{"compound": "orthorhombic Ca2ZnBi2", "space_group": "Cmc21", "method": "DFT-HSE06", "calculated smallest direct gap [eV]": 0.42}
{"compound": "monoclinic potassium tetrafluoroborate", "space_group": "P21/m", "method": "DFT-r2SCAN", "magnetic moment [μB/atom]": 0.00}
{"compound": "K2GeWO6", "space_group": "Fm-3m", "method": "DFT-HSE06", "calculated smallest direct gap [eV]": 4.07}
{"compound": "trigonal Mg2HfNb6O11", "space_group": "P-3m1", "system": "(10-10) slab", "method": "DFT-r2SCAN", "E_surf [J/m^2]": 1.73}
{"compound": "trigonal V2Si2O9", "space_group": "P-3m1", "method": "DFT-r2SCAN", "crystal density [g/cc]": 2.35, "ΔE vs. competing phases [meV/atom]": 51, "cohesive energy Ec [eV/atom]": 6.08}
{"compound": "monoclinic ThTe2I2", "space_group": "C2/m", "method": "vdW-DF3-opt2", "ΔHf [eV/atom]": -0.99}
{"compound": "triclinic HgCd2Cl6", "space_group": "P-1", "system": "(0 0 1) slab, against: Si", "method": "band alignment (HSE06, as a correction to r2SCAN+rVV10)", "HSE06 conduction band offset relative to silicon [eV]": -0.12, "hole barrier height from Si (HSE06) [eV]": 3.05, "lowest barrier to carrier injection from silicon with the HSE06 hybrid functional [eV]": -0.12}
{"compound": "hexagonal CaCu5", "space_group": "P6/mmm", "system": "H_i defect", "method": "DFT-r2SCAN", "binding energy for single-H insertion [eV]": -0.02, "volume occupied by a single inserted H atom [Å³]": 3.3, "net spin moment change of the simulation cell after inserting one hydrogen atom [μ_B]": 0.00}
{"compound": "rock salt titanium nitride", "space_group": "Fm-3m", "method": "DFT-r2SCAN", "net transport spin polarization along the majority-spin direction [%]": 0.0}
{"compound": "ThSe", "space_group": "Fm-3m", "system": "(100) surface", "method": "r2SCAN+rVV10", "work function φ [eV]": 2.45}
{"compound": "cesium silver indium chloride double perovskite", "space_group": "Fm-3m", "system": "(1 1 0) slab", "method": "band alignment in G0W0 (on r2SCAN's bands)", "ionization energy (G0W0) [eV]": 7.82, "E_vac − E_CBM (G0W0, most stable face) [eV]": 4.82}
{"compound": "orthorhombic BaGdPt2", "space_group": "Pmmn", "method": "DFT-r2SCAN", "remark": "the magnetic order is undecided", "magnetic moment [μB/atom]": 1.81}